Calculated properties

Ir(C₂H₄)₂(acac)/purge/O₂/purge cycle for thermal ALD of Ir on Ir(100), doses: 10 Pa for 2 s then 100 Pa for 10 s, with 5 s purges, acac: acetylacetonate by a mean-field microkinetic model on rev-vdW-DF2 (worse than guessing on published processes) (remark: this model missed its lab check; the precursor already loosens a ligand as it lands; the model has no sink for the precursor's carbon, so any that stays limits growth; self-limited growth) → net Ir growth per cycle at 100 °C 1.8 atoms/nm², net Ir growth per cycle at 200 °C 1.6 atoms/nm², net Ir growth per cycle at 300 °C 1.6 atoms/nm²